Simulation summary

Calculations on the band of the Hf-O stretch of OH bonded to Hf (mixed with the motion of the slab's own bonds; the highest in wavenumber of 3 such; one mode per cell) at the reacting site before the step Hf-O-H* + SiH(NMe2)3 → Hf-O-SiH(NMe2)2* + HNMe2 (earlier: HfCl4 binds at O-H and loses Cl as HCl, then H2O replaces the grafted group's Cl with OH, releasing HCl (three times)) on low-cristobalite SiO2(101) (single-silanol coverage: 4.9 nm⁻²) (1.6 nm² per periodic cell) with r2SCAN+rVV10 (remark: not checked against measurements; less sure, as it couples to atoms that were held) yield an infrared intensity (per cell, field normal to the surface) of 98 km/mol.